First-principles data

crystal, space group, system, method, remark, result
amorphous oxide of In and Ga in the atomic ratio 1:5, -, "O atom (of a hydroxyl; neighbours Ga at 1.91 Å (which has 4 O), Ga at 1.95 Å (5 O); H at 0.992 Å; 0.99 Å from the defect) at interstitial H (charge +1; as a hydroxyl; nearest metals Ga at 2.3 Å, Ga at 2.5 Å, Ga at 2.6 Å, Ga at 2.7 Å and Ga at 2.9 Å)", r2SCAN, such values missed their lab check; a learned potential made the glass, oxygen-17 quadrupolar coupling C_Q 6.34 MHz; EFG asymmetry parameter η 0.70
(101)-oriented alpha-cristobalite SiO2 with a silanol number of 4.9 OH/nm2 (all single silanols), -, "reaction O-ZrI3* + NH3 → O-ZrI2(NH2)* + HI (co-reactant's ligand exchange; following O-H* + ZrI4 → O-ZrI3* + HI; the grafted Zr is bonded to one O and one OH of the surface), simulation box cross-sectional area: 1.63 nm2", RPBE//r2SCAN+rVV10, not checked against measurements, "initial-state adsorption energy ΔE_ads (negative if energetically favourable) -0.69 eV; energy of reaction ΔE_r (reactants and products both separated) 0.67 eV; reaction energy ΔE at the best site sampled, with reactants and products at infinite separation 0.57 eV; ΔE (separated reactants → adsorbed products, before desorption) 0.58 eV; energy of desorption of the volatile reaction product 0.09 eV"
CH3N(CH2)CH2* on Al-terminated NiAl(100), -, -, r2SCAN+rVV10//rev-vdW-DF2, the same calculation in rev-vdW-DF2 missed its lab check, "ΔE_form with CH4, NH3 and H2 gases as the energy reference 1.34 eV"
"SiH3SiHSiH3/C54-TiSi2(111) (Si termination, CH3 precoverage 10.3 nm⁻²)", -, slab area 1.36 × 10⁻¹⁴ cm² per cell, r2SCAN+rVV10//rev-vdW-DF2, the same calculation in rev-vdW-DF2 missed its lab check on clean surfaces; the surface itself rearranges; the layer has a lower arrangement that the search missed; may include a further rebuilding of the surface, formation energy relative to SiH4(g) and H2(g) 1.09 eV
reaction Al(iPr-amd)Cl* → AlCl* + iPr-amd* on Al-terminated Ni2Al3(10-11), -, "iPr-amd: N,N'-diisopropylacetamidinate", r2SCAN+rVV10//rev-vdW-DF2, this method puts whole depositions too far uphill, ΔE_rxn (species adsorbed separately) -0.04 eV
amorphous Ga-Zn oxide (Ga:Zn = 1:5), -, "O atom (bonded to 4 Zn; 2.91 Å from the defect) at an O vacancy (charge 0; the missing O was bonded to 1 Ga and 3 Zn; nearest metals Zn at 1.4 Å, Zn at 1.8 Å, Zn at 1.9 Å, Ga at 3.0 Å and Zn at 3.4 Å)", HSE06 on r2SCAN geometries, such values missed their lab check; a learned potential made the glass; includes a lasting rearrangement of the glass, oxygen-17 quadrupolar coupling C_Q 0.75 MHz
"hydroxylated monoclinic HfO2(-111), with 2.3 terminal OH and 2.3 bridging OH per nm²", -, "band of the Hf-O stretch of OH bonded to two Hf (the lower in wavenumber of 2 such; one mode per cell) at the reacting site before the step O-H* + O-HfCl3* → (O)2HfCl2* + HCl (earlier: HfCl4 binds at O-H and loses Cl as HCl), 1.3 nm² cell", rev-vdW-DF2, "not checked against measurements; less sure, as it couples to atoms that were held", IR intensity per cell from the dynamic dipole normal to the surface 6.0 km/mol
wurtzite GaN, P63mc, "As on N's site next to interstitial N, net spin 1 μB at charge +2 and 0 μB at charge +1", DD-r2SCAN, it has rearranged away from the named sites; one charge is never the lowest (negative U); the pair isn't bound at some charges, (2+/1+) CTL above the VBM 1.36 eV; (2+/1+) CTL below the CBM 2.33 eV
surface reaction O3_ads → O2_ads + O_ads on Rh(211) with 5.6 × 10¹⁴ cm⁻² of preadsorbed Cl, -, slab area 1.07 × 10⁻¹⁴ cm² per cell, optB88-vdW//rev-vdW-DF2, "the same calculation in rev-vdW-DF2 missed its lab check on clean surfaces' barriers; no saddle, as the path falls straight to the products; a reactant or product has no intact minimum", "highest energy on the proposed pathway, relative to the vapour-phase reactant -2.57 eV"
pristine TiN(100), -, "C atom (bonded to H and 2 C, and to Ti of the surface; one of 2 alike) of intact adsorbed benzaldehyde, areal coverage of 0.86 per square nanometer", PBEsol ΔSCF on r2SCAN+rVV10 geometries, not checked against measurements, "core-level C 1s binding-energy shift (relative to C bonded to H and 2 C in gaseous benzaldehyde, a mean over 2 such atoms, after adding the adsorbate-free surface's work function) -3.70 eV"
a-InGaZnO (In:Ga:Zn = 2:1:3), -, "Zn atom (bonded to 4 O; 2.78 Å from the defect) at an O vacancy holding one H (charge +1; as H on metal; the missing O was bonded to 3 In and 1 Zn; nearest metals In at 2.0 Å, Zn at 2.3 Å, In at 2.4 Å, In at 2.5 Å and Zn at 2.8 Å)", r2SCAN, "not checked against measurements; a learned potential made the glass; without the cell's charged background, about 0.2 eV higher per unit of positive charge; with the core hole its sign may differ", "Zn 1s binding energy shift without final-state effects, relative to the Zn average in the defect-free film -0.15 eV; initial-state zinc 1s core-electron binding energy minus that of the same atom without the defect 0.04 eV"
substitutional phosphorus on the silicon site in the vicinity of the polar-face 4H-SiC/SiO2 interface, -, "0.8 Å deep in 4H-SiC, interface 1, Si-face (0001) 4H-SiC/SiO2", r2SCAN, one site in one model; a metastable level in HSE06; the same calculation in HSE06 missed its lab check, defect level (+1/0) above E_V of 4H-SiC 2.60 eV; defect level (0/-1) above E_V of 4H-SiC 2.07 eV
Dy2O3, Ia-3, Cl at an interstitial site (Cl_i), HSE06, a lower state may be missing; the carriers may be the host's own; a charge may not be stable; the host's gap may be too narrow; this method missed its lab check; 4f levels left out, (2+/1+) CTL above the VBM 0.37 eV; (2+/1+) CTL below the CBM 5.09 eV
SiC, F-43m, "Si-site V at a perfect (undissociated) screw dislocation, Burgers vector 1/2⟨110⟩, line along ⟨110⟩, core structure: glide set, reconstructed with a double period, one defect per 12.3 Å of line", HSE06 on r2SCAN geometries, the same calculation in r2SCAN missed its lab check in Si, "dislocation binding energy for a Fermi level 0.49 eV above the valence band maximum, positive if attractive 0.83 eV; dislocation binding energy for a Fermi level 2.23 eV above the valence band maximum, positive if attractive 1.35 eV"
RuO2, P4_2/mnm, "rutile-type structure, shear on (010) along [001], other stresses relaxed", r2SCAN, "run without spin, though a magnetic state lies lower at the highest stress", stiffness of the softest long-wavelength acoustic mode at a shear strain of 17.5% 32.8 GPa; stiffness of the softest long-wavelength acoustic mode at a shear strain of 24.5% 32.7 GPa
[Ba(C6H5O2)(H2O)8]⁺ dissolved in water, -, "capped square antiprismatic, singlet, ligand bound by 1 phenolic O, protonated at phenolic O; ligand, in any protonation state: catecholate", B3LYP-D4/C-PCM with no outer waters, -, maximum harmonic vibrational wavenumber 3849 cm-1